| Crystal | Space group | Case | Functional | Result |
|---|---|---|---|---|
| Ga$_{33}$O$_{47}$ | Pm | face: (2 1 0) | a learned potential, on slabs that it relaxed and DFT didn't | mean surface energy γ of the equilibrium morphology (slabs relaxed by ML force field, not by DFT) 0.92 J/m²; Wulff area fraction of the main facet family from slabs relaxed with a machine-learning potential but not with DFT 63 %; equilibrium crystal shape (ECS) flatness (slabs relaxed by ML potential, not DFT) 3.12; elongation of the Wulff construction from slabs optimized with a machine learning interatomic potential but not with DFT 1.05; Wulff shape sphericity (MLIP-relaxed slabs, no DFT relaxation) 0.73; area fraction of {210} facets in the Wulff shape (MLIP-relaxed slabs, no DFT relaxation) 2 % |
| Hg$_{17}$Te$_2$ | Pm | face: (0 0 1) | a learned potential, on slabs that it relaxed and DFT didn't | mean surface energy γ of the equilibrium morphology (slabs relaxed by ML force field, not by DFT) 0.41 J/m²; Wulff area fraction of the main facet family from slabs relaxed with a machine-learning potential but not with DFT 28 %; equilibrium crystal shape (ECS) flatness (slabs relaxed by ML potential, not DFT) 1.23; elongation of the Wulff construction from slabs optimized with a machine learning interatomic potential but not with DFT 1; Wulff shape sphericity (MLIP-relaxed slabs, no DFT relaxation) 0.92; area fraction of {001} facets in the Wulff shape (MLIP-relaxed slabs, no DFT relaxation) 28 % |
| Sm2NiSiI | P-6m2 | - | a learned potential, on slabs that it relaxed and DFT didn't | mean surface energy γ of the equilibrium morphology (slabs relaxed by ML force field, not by DFT) 0.87 J/m²; Wulff area fraction of the main facet family from slabs relaxed with a machine-learning potential but not with DFT 35 %; equilibrium crystal shape (ECS) flatness (slabs relaxed by ML potential, not DFT) 1.86; elongation of the Wulff construction from slabs optimized with a machine learning interatomic potential but not with DFT 1; Wulff shape sphericity (MLIP-relaxed slabs, no DFT relaxation) 0.90 |
| CsHf12Sb6P6Te3 | P31m | - | a learned potential, on slabs that it relaxed and DFT didn't | mean surface energy γ of the equilibrium morphology (slabs relaxed by ML force field, not by DFT) 0.49 J/m²; Wulff area fraction of the main facet family from slabs relaxed with a machine-learning potential but not with DFT 67 %; equilibrium crystal shape (ECS) flatness (slabs relaxed by ML potential, not DFT) 4; elongation of the Wulff construction from slabs optimized with a machine learning interatomic potential but not with DFT 1; Wulff shape sphericity (MLIP-relaxed slabs, no DFT relaxation) 0.67 |
| zinc-blende HgSe | F-43m | - | a learned potential, on slabs that it relaxed and DFT didn't | mean surface energy γ of the equilibrium morphology (slabs relaxed by ML force field, not by DFT) 0.30 J/m²; Wulff area fraction of the main facet family from slabs relaxed with a machine-learning potential but not with DFT 57 %; equilibrium crystal shape (ECS) flatness (slabs relaxed by ML potential, not DFT) 1; elongation of the Wulff construction from slabs optimized with a machine learning interatomic potential but not with DFT 1; Wulff shape sphericity (MLIP-relaxed slabs, no DFT relaxation) 0.93 |
| TiV$_4$Ge$_3$ | I4/mcm | face: (0 0 1) | a learned potential, on slabs that it relaxed and DFT didn't | mean surface energy γ of the equilibrium morphology (slabs relaxed by ML force field, not by DFT) 2.21 J/m²; Wulff area fraction of the main facet family from slabs relaxed with a machine-learning potential but not with DFT 34 %; equilibrium crystal shape (ECS) flatness (slabs relaxed by ML potential, not DFT) 1.22; elongation of the Wulff construction from slabs optimized with a machine learning interatomic potential but not with DFT 1; Wulff shape sphericity (MLIP-relaxed slabs, no DFT relaxation) 0.97; area fraction of {001} facets in the Wulff shape (MLIP-relaxed slabs, no DFT relaxation) 3 % |
| Nb$_7$VO$_{20}$ | Immm | - | a learned potential, on slabs that it relaxed and DFT didn't | mean surface energy γ of the equilibrium morphology (slabs relaxed by ML force field, not by DFT) 0.86 J/m²; Wulff area fraction of the main facet family from slabs relaxed with a machine-learning potential but not with DFT 70 %; equilibrium crystal shape (ECS) flatness (slabs relaxed by ML potential, not DFT) 1.03; elongation of the Wulff construction from slabs optimized with a machine learning interatomic potential but not with DFT 1.56; Wulff shape sphericity (MLIP-relaxed slabs, no DFT relaxation) 0.84 |
| K3Mo4O12 | C2/m | - | a learned potential, on slabs that it relaxed and DFT didn't | mean surface energy γ of the equilibrium morphology (slabs relaxed by ML force field, not by DFT) 0.49 J/m²; Wulff area fraction of the main facet family from slabs relaxed with a machine-learning potential but not with DFT 33 %; equilibrium crystal shape (ECS) flatness (slabs relaxed by ML potential, not DFT) 1.19; elongation of the Wulff construction from slabs optimized with a machine learning interatomic potential but not with DFT 1.24; Wulff shape sphericity (MLIP-relaxed slabs, no DFT relaxation) 0.89 |